1. tetragonal CaLa5 in P4/mmm, no. 123: r2SCAN E_form 0.0 eV/atom
2. orthorhombic SrRhCu in Imma, no. 74: r2SCAN Drude plasma energy ħΩ_p 3.15 eV, rms electron group velocity at E_F 3.27 ×10⁵ m/s, bulk resistivity × electron mean free path 17.7 ×10⁻¹⁶ Ω m², ħω_p,min 2.68 eV, largest principal value of ω_p 3.74 eV, ρλ along the most favorable axis 14.3 ×10⁻¹⁶ Ω m²